Calculated properties

formula	case	theory	remark	initial-state O 1s binding energy relative to the average for oxygen in the defect-free film [eV]	initial-state O 1s core-level binding energy shift relative to the same atom in the defect-free structure [eV]
amorphous InGaZnO4	O atom (bonded to 2 Ga and 1 Zn; 3.53 Å from the defect) at an O vacancy holding two H (charge +2; as one H on metal and a hydroxyl; the missing O was bonded to 1 In and 2 Ga; nearest metals Ga at 1.9 Å, Ga at 2.1 Å, In at 2.3 Å, Zn at 2.9 Å and Zn at 3.1 Å)	r2SCAN meta-GGA	not checked against measurements; a learned potential made the glass; includes a lasting rearrangement of the glass; without the cell's charged background, about 0.2 eV higher per unit of positive charge; with the core hole its sign may differ	0.33	0.13
a-InGaZnO (In:Ga:Zn = 2:1:1)	O atom (bonded to 2 In and 1 Zn; 3.14 Å from the defect) at an O vacancy (charge 0; the missing O was bonded to 2 Ga and 1 Zn; nearest metals Ga at 1.4 Å, Ga at 1.5 Å, Zn at 2.1 Å, Ga at 2.8 Å and Ga at 3.7 Å)	r2SCAN meta-GGA	not checked against measurements; a learned potential made the glass; with the core hole its sign may differ	-0.45	-0.02